First-principles data

Calculations on a Bi atom occupying a Te lattice site (Bi_{Te}) in Ga₂S₂Te (I4₁md, No. 109) (1 in every 8 substituted) with PBEsol yield a substitution energy of 1.19 eV. Calculations on an Au atom occupying a Ge lattice site (Au_{Ge}) in Ge₂As₂Te₅ (P3̄m1, No. 164) (1 in every 8 substituted) with rev-vdW-DF2 yield a substitution energy of 0.25 eV. Calculations on Cl substituting for C in Ti6CSb2 (P-62m) (1 in 6) with PET-MAD-S 1.6 (machine-learned potential) yield a substitution energy of 0.52 eV. Calculations on a Pb atom occupying an Al lattice site (Pb_{Al}) (site 2 of 4) in GaAl₄BP₆ (P1, No. 1) (1 in every 8 substituted) with PBEsol yield a substitution energy of 2.23 eV. Calculations on a Fe atom occupying a Pt lattice site (Fe_{Pt}) (next to 2 Mo, 6 Ni and 4 Pt) in MoPt₆Ni₅ (Cmmm, No. 65) (1 in every 18 substituted) with SevenNet-0 (machine-learned potential) yield a substitution energy of -0.05 eV. Calculations on an As atom occupying a Si lattice site (As_{Si}) (site 1 of 3) in NbTi₅Si₆ (Immm, No. 71) (1 in every 12 substituted) with r2SCAN+SOC (remark: doubtful: it includes the strain energy of another functional's geometry) yield a substitution energy of 0.00 eV. With BLYP, we obtain for a Bi atom occupying a Zn lattice site (Bi_{Zn}) (site 3 of 7) in MgZn₇S₇Te (P1, No. 1) (1 in every 14 substituted) (remark: doubtful: it includes the strain energy of another functional's geometry) a substitution energy of 3.08 eV. With PBEsol, we obtain for Sb substituting for P (next to 3 Al and 1 In) in InAl3P2As2 (Cm) (1 in 8) (remark: doubtful: it relaxed to a cell whose proportions differ from the given one's by over 8%) a substitution energy of 0.96 eV. With PBEsol, we obtain for a Ni atom occupying an Ir lattice site (Ni_{Ir}) in IrCoPt (I4mm, No. 107) (1 in every 18 substituted) a substitution energy of -0.13 eV. Calculations on a Zn atom occupying a Mg lattice site (Zn_{Mg}) in double perovskite Ba₂MgMoO₆ (1 in every 4 substituted) with PBEsol yield a substitution energy of 3.02 eV. Calculations on a Ge atom occupying a Pb lattice site (Ge_{Pb}) (site 2 of 2) in Pb₃O₄ (Pbam, No. 55) (1 in every 12 substituted) with rSCAN (remark: doubtful: it includes the strain energy of another functional's geometry) yield a substitution energy of 0.45 eV. With MS-PBEl, we obtain for a Sc atom occupying a Ti lattice site (Sc_{Ti}) in TiPd₂Au₄ (C2/m, No. 12) (1 in every 4 substituted) (remark: doubtful: it includes the strain energy of another functional's geometry) a substitution energy of -0.78 eV. Calculations on a Zn atom occupying a Sn lattice site (Zn_{Sn}) in Ti₂Sn (P6₃/mmc, No. 194) (1 in every 12 substituted) with PBEsol (remark: doubtful) yield a substitution energy of 0.80 eV. With r2SCAN+D3(BJ), we obtain for a Hg atom occupying a Cd lattice site (Hg_{Cd}) (next to 3 S and 1 Se) in Cd₆S₄SeTe (R3, No. 146) (1 in every 12 substituted) a substitution energy of 1.15 eV. Calculations on a Sc atom occupying a Hf lattice site (Sc_{Hf}) in Be₂Hf (P6/mmm, No. 191) (1 in every 12 substituted) with r2SCAN yield a substitution energy of 0.45 eV. Calculations on Hf substituting for Ti (site 2 of 3) in Ti4Pt3 (R-3) (1 in 16) with PBEsol yield a substitution energy of 0.13 eV. With HSE06, we obtain for a Re atom occupying a Pd lattice site (Re_{Pd}) in L12 PdCu₃ (Pm3̄m, No. 221) (1 in every 8 substituted) a substitution energy of 3.51 eV. Calculations on As substituting for Se (6-fold site) in K2PbZrSe4 (P2/m) (1 in 16) with LDA (remark: doubtful: it includes the strain energy of another functional's geometry) yield a substitution energy of 1.81 eV. With r2SCAN, we obtain for a Pt atom occupying a Ge lattice site (Pt_{Ge}) in Ti₅Ge₃ (P6₃/mcm, No. 193) (1 in every 12 substituted) a substitution energy of 0.22 eV. Calculations on a Cl atom occupying a Se lattice site (Cl_{Se}) in TaW₃S₆Se₂ (Pmm2, No. 25) (1 in every 4 substituted) with rev-vdW-DF2 yield a substitution energy of -0.78 eV. With LDA, we obtain for a Cu atom occupying a Ge lattice site (Cu_{Ge}) in ilmenite-type ZnGeO₃ (1 in every 8 substituted) (remark: doubtful: it includes the strain energy of another functional's geometry) a substitution energy of 5.05 eV. With PBEsol, we obtain for an O atom occupying a F lattice site (O_{F}) (2-fold site) in Zn₂SiF₈ (C2/m, No. 12) (1 in every 24 substituted) a substitution energy of 3.50 eV. Calculations on a Mn atom occupying a Fe lattice site (Mn_{Fe}) in LaFeCN (P4/nmm, No. 129) (1 in every 8 substituted) with r2SCAN-L (remark: doubtful: it includes the strain energy of another functional's geometry) yield a substitution energy of -0.45 eV. With LDA, we obtain for an As atom occupying a Se lattice site (As_{Se}) (site 5 of 5) in Zr₂Sn₃S₅Se₅ (P3m1, No. 156) (1 in every 15 substituted) (remark: doubtful: it includes the strain energy of another functional's geometry) a substitution energy of 2.02 eV. With HSE06, we obtain for a vanadium atom occupying a Sn lattice site in Ti₃Sn (Pm3̄m, No. 221) (1 in every 8 substituted) (remark: doubtful: it includes the strain energy of another functional's geometry) a substitution energy of 1.26 eV. With LDA, we obtain for a Pt atom occupying an In lattice site (Pt_{In}) in InN (F4̄3m, No. 216) (1 in every 27 substituted) (remark: doubtful: it includes the strain energy of another functional's geometry) a substitution energy of 3.74 eV. With PBEsol+D3(BJ), we obtain for a Bi atom occupying a Sn lattice site (Bi_{Sn}) in Au₄Sn₃ (I4̄3d, No. 220) (1 in every 12 substituted) (remark: doubtful: it includes the strain energy of another functional's geometry) a substitution energy of 0.37 eV. With rev-vdW-DF2, we obtain for a Sr atom occupying a Ba lattice site (Sr_{Ba}) in cubic BaSi₂ (1 in every 16 substituted) (remark: doubtful: it includes the strain energy of another functional's geometry) a substitution energy of 0.05 eV. Calculations on a Zn atom occupying an Al lattice site (Zn_{Al}) (site 6 of 6) in CoCu₃Al₆ (P3m1, No. 156) (1 in every 18 substituted) with SevenNet-0 (machine-learned potential) yield a substitution energy of 0.05 eV. With r2SCAN+D3(BJ), we obtain for a Cs atom occupying a Ba lattice site (Cs_{Ba}) in Ruddlesden-Popper Ba₂ZrO₄ (1 in every 10 substituted) a substitution energy of 4.82 eV. Calculations on a Zn atom occupying an Ir lattice site (Zn_{Ir}) (next to 1 Cr and 11 Ir) in CrIr₈ (I4/mmm, No. 139) (1 in every 24 substituted) with PET-MAD-S 1.6 (machine-learned potential) yield a substitution energy of 0.01 eV. Calculations on a Pb atom occupying a Sn lattice site (Pb_{Sn}) (next to 3 S and 3 Se) in ZrSn₂S₂Se₄ (P3m1, No. 156) (1 in every 8 substituted) with rev-vdW-DF2 yield a substitution energy of 1.13 eV.